gas-phase EI fragmentation AlF2Br + e⁻ → [AlF2]⁺ + Br + 2e⁻
functional: ωB97M-V//ωB97X-D3(BJ)
remark: not checked against measurements
thermochemical threshold energy at 0 K: 12.84 eV

gas-phase dissociative electron attachment e⁻ + AlBr3(OMe2) → AlBr2(OMe2) + Br⁻
functional: PBE0-D3(BJ)//ωB97X-D3(BJ)
remark: not checked against measurements
thermochemical threshold energy at 0 K: 1.18 eV

the gas-phase dissociative ionization e⁻ + MePO3H2 → CH3PO2OH⁺ (rearranged) + H + 2 e⁻, parent molecule: methylphosphonic acid
functional: B2GP-PLYP-D3(BJ)//ωB97X-D3(BJ)
remark: not checked against measurements
thermochemical threshold energy at 0 K: 12.48 eV

gas-phase dissociative ionization e⁻ + GaF3(OMe2) → GaF3 + Me2O⁺ + 2 e⁻
functional: ωB97M-V//ωB97X-D3(BJ)
remark: not checked against measurements
thermochemical threshold energy at 0 K: 11.03 eV

CHF2⁺ + CN⁻ channel in the electron-impact ion-pair dissociation of gas-phase CHF2CN, parent molecule: difluoroacetonitrile
functional: CCSD(T)//ωB97X-D3(BJ)
remark: not checked against measurements
thermochemical threshold energy at 0 K: 9.60 eV

dissociative (e,2e) reaction of gas-phase GaHFCl leading to neutral GaHCl and the F⁺ ion
functional: ωB97M-V//ωB97X-D3(BJ)
remark: not checked against measurements
thermochemical threshold energy at 0 K: 22.84 eV

gas-phase dissociative ionization e⁻ + Ti(NMe2)(OH) → Ti(OH) + NMe2⁺ + 2 e⁻
functional: ωB97M-V//ωB97X-D3(BJ)
remark: not checked against measurements; unsure, as CCSD(T) disagrees; a ground state's spin is unsure; the ion is taken intact, though it has a lower isomer
thermochemical threshold energy at 0 K: 12.36 eV

gas-phase ionizing electron–TiH3Cl collision yielding Cl + TiH3⁺ + 2e with the ion in a rearranged structure
functional: B2GP-PLYP-D3(BJ)//ωB97X-D3(BJ)
remark: not checked against measurements
thermochemical threshold energy at 0 K: 11.50 eV

the gas-phase dissociative ionization e⁻ + RuO3F2 → RuO2F2 + O⁺ + 2 e⁻
functional: B2GP-PLYP-D3(BJ)//ωB97X-D3(BJ)
remark: not checked against measurements; the double hybrid and the other functionals disagree
thermochemical threshold energy at 0 K: 14.58 eV

dissociative (e,2e) reaction of gas-phase MoH2Cl2 leading to neutral MoHCl2 and the H⁺ ion
functional: PBE0-D3(BJ)//ωB97X-D3(BJ)
remark: not checked against measurements
thermochemical threshold energy at 0 K: 16.04 eV

gas-phase ion-pair formation e⁻ + InCl2(NEt2) → InCl(NEt2)⁺ + Cl⁻ + e⁻
functional: r2SCAN-D4//ωB97X-D3(BJ)
remark: not checked against measurements
thermochemical threshold energy at 0 K: 6.98 eV

gas-phase ion-pair formation e⁻ + GaMe2Ph → GaMe2⁺ + Ph⁻ + e⁻
functional: PBE0-D3(BJ)//ωB97X-D3(BJ)
remark: not checked against measurements
thermochemical threshold energy at 0 K: 8.60 eV

F-loss channel forming SiH3⁻ in DEA to gaseous SiH3F
functional: B2GP-PLYP-D3(BJ)//ωB97X-D3(BJ)
remark: not checked against measurements
thermochemical threshold energy at 0 K: 5.15 eV

gas-phase EI fragmentation SiBr3I + e⁻ → [SiBr3]⁺ + I + 2e⁻
functional: r2SCAN-D4//ωB97X-D3(BJ)
remark: not checked against measurements
thermochemical threshold energy at 0 K: 10.53 eV

gas-phase dissociative ionization e⁻ + Zr(NMe2)2(OH)2 → Zr(NMe2)(OH)2 + NMe2⁺ + 2 e⁻
functional: B2GP-PLYP-D3(BJ)//ωB97X-D3(BJ)
remark: not checked against measurements; a ground state's spin is unsure; the ion is taken intact, though it has a lower isomer
thermochemical threshold energy at 0 K: 12.56 eV

gas-phase dissociative electron attachment e⁻ + Ta(NtBu)F → TaF⁻ + NtBu
functional: r2SCAN-D4//ωB97X-D3(BJ)
remark: not checked against measurements
thermochemical threshold energy at 0 K: 5.30 eV